formula, system, functional, instantaneous restoring force experienced by Sr at time 7.85 fs [eV/Å], instantaneous restoring force experienced by Sr at time 16.09 fs [eV/Å], instantaneous restoring force experienced by Sr at time 23.66 fs [eV/Å], instantaneous restoring force experienced by Sr at time 33.55 fs [eV/Å], instantaneous restoring force experienced by Sr at time 41.9 fs [eV/Å], instantaneous restoring force experienced by Sr at time 51.72 fs [eV/Å]
"bare tetragonal SrTiO3(001), TiO2-ended", "recoil ejection of Sr from the surface, Sr atom 1.85 Å below the topmost atom, with 12 Sr-O bonds to the surface, 21.69 eV recoil along the outward surface normal, 1.21 nm² cell, 0 K, single trajectory", r2SCAN molecular dynamics, 3.86, 7.83, 5.31, -0.17, -1.25, -0.29